Computed values

tetragonal TaGa₂Al in I4̄m2; HSE06 hybrid DFT; average DOS within approximately ±0.2 eV of the Fermi level: 0.091 states/eV per atom; Hill-averaged shear modulus G_H: 105.8 GPa; aggregate Young's modulus Y (VRH): 255.2 GPa; elastic tensor component C11: 271.7 GPa; elastic tensor component C12: 112.6 GPa; elastic tensor component C13: 57.75 GPa
rhombohedral GeTe, -1.6% (101̄0) biaxial strain; HSE06 hybrid DFT; calculated energy gap: 0.59 eV; vs experiment: unstrained GeTe (R3m): optical gap 0.5 eV
cubic BaSiCl₆ in Fm3̄m; r2SCAN meta-GGA; static relative permittivity: 7.1
cubic TlPdF₃ in Pm3̄m; HSE06 hybrid DFT; calculated energy gap: 0.00 eV
trigonal PtSeTe in P3̄m1; rVV10; lowest zone-center optical phonon frequency (negative if imaginary): 34.35 1/cm
trigonal BaLa₂O₃ in P3̄m1; r2SCAN meta-GGA; average DOS within approximately ±0.2 eV of the Fermi level: 0.366 states/eV per atom
monoclinic HgZnSe₂ in Cm, external pressure of 1 GPa; r2SCAN meta-GGA; maximum first-shell bond length around mercury: 2.658 angstrom; relative volume variation: -1.667 %
hexagonal SrPdO₃ in P6₃22; SCAN+rVV10; harmonic mean of the directional hole effective masses: 2.590 m_0
tetragonal CdGa₂SiAs₄ in I4̄2m; DFT (PBEsol); electron effective mass: 0.03 m_0
cubic TiAuAl in F4̄3m; DFT (PBEsol); electron effective mass: 0.59 m_0
tetragonal ScAsO₄ in I4₁/a; MACE-MPA-0 (machine-learned potential); Hill-averaged shear modulus G_H: 57.72 GPa; aggregate Young's modulus Y (VRH): 154.0 GPa; elastic tensor component C11: 304.0 GPa; elastic tensor component C12: 128.3 GPa; elastic tensor component C13: 100.2 GPa; elastic tensor component C33: 181.4 GPa
triclinic CdB₂ZrS₃O₃ in P1; WC; harmonic mean of the directional hole effective masses: 1.706 m_0